Calculated properties

compound  system  theory  remark  result
bare Ru(0001)  reaction Hf(NMe2)4 → Hf(NMe2)3* + NMe2* (Hf(NMe2)4 = tetrakis(dimethylamido)hafnium) at a full inhibitor layer of butylsilane (bound by SiH3(nBu) → SiC4H10* + H2; 6.3 per nm²), less one molecule per cell,, 1.57 nm² cell, gas at 10 Pa  transition-state theory on optB88-vdW//r2SCAN+rVV10  not checked against measurements; a surface atom is drawn up, over an unknown barrier; from a constrained structure, not a true saddle; the reference layer relaxed to a lower form; with estimated vibrations  log10 of the rate constant from the adsorbed state in s⁻¹ at 250 °C -55.2
a-HfO2 with a surface OH coverage of 6.7 per nm²  reaction O-[C4H12NSi]* + Hf(NMe2)4 → O-Hf(NMe2)3* + [C4H12NSi]NMe2 (Hf(NMe2)4 = tetrakis(dimethylamido)hafnium) at a full inhibitor layer of bis(dimethylamino)dimethylsilane (bound by SiMe2(NMe2)2 + H* → SiC4H12N* + C2H7N; 1.7 per nm²), 1.19 nm² cell, gas at 10 Pa  transition-state theory on rev-vdW-DF2//r2SCAN+rVV10  not checked against measurements; a higher saddle may lie on the way; an unconfirmed saddle; one patch of a glass that a learned potential made; other bonds change too; with estimated vibrations  log10 of the rate constant from the adsorbed state in s⁻¹ at 250 °C -8.6
amorphous SiO2 with 4.1 OH per nm²  reaction AlH3(NMe3) → AlH3* + NMe3 (AlH3(NMe3) = trihydrido(trimethylamine)aluminium), 1.45 nm² cell, gas at 10 Pa  transition-state theory on ωB97M-V//r2SCAN+rVV10  r2SCAN+rVV10 missed its lab check on sticking probabilities; one patch of a glass that a learned potential made; the saddle may be that of another motion; the slab has a lower form  log10 of the rate constant from the adsorbed state in s⁻¹ at 250 °C 5.1
clean TiN(100)  reaction MoCl5 → MoCl4* + Cl* at a full inhibitor layer of hexanethiol (bound by HexSH → C6H13S* + ½ H2; 5.6 per nm²), less one molecule per cell,, 1.78 nm² cell, gas at 10 Pa  transition-state theory on optB88-vdW//r2SCAN+rVV10  not checked against measurements; from a constrained structure, not a true saddle; the adsorbed precursor is ionized, so this holds only at about one per cell; the inhibitors move aside, over an unknown barrier; the top may be a constrained point on the way into the layer; with estimated vibrations  log10 of the rate constant from the adsorbed state in s⁻¹ at 400 °C 6.8